{"formula": "ZrFe4P2", "sg": "P4_2/mnm, #136", "xc": "r²SCAN", "root-mean-square displacement of Zr along one axis at 298 K [angstrom]": 0.079, "root-mean-square displacement of Fe along one axis at 298 K [angstrom]": 0.085, "root-mean-square displacement of P along one axis at 298 K [angstrom]": 0.086}